First-principles data

Formula	Method	Result
gaseous MgCp2(PH3)	PBE0-D3(BJ)	coordination bond length Mg-C, central atom to ligand 2.322 Å; coordination bond length Mg-P, central atom to ligand 5.582 Å; IAO charge on the central Mg 1.79 e; Bader charge of the central Mg atom 1.71 e
gaseous MgPhCl	PBE0-D3(BJ)	coordination bond length Mg-C, central atom to ligand 2.062 Å; coordination bond length Mg-Cl, central atom to ligand 2.188 Å; IAO charge on the central Mg 1.49 e; Bader charge of the central Mg atom 1.63 e
gaseous MgMe2	PBE0-D3(BJ)	coordination bond length Mg-C, central atom to ligand 2.087 Å; IAO charge on the central Mg 1.38 e; Bader charge of the central Mg atom 1.56 e
gaseous Mg(vinyl)2	PBE0-D3(BJ)	coordination bond length Mg-C, central atom to ligand 2.072 Å; IAO charge on the central Mg 1.41 e; Bader charge of the central Mg atom 1.59 e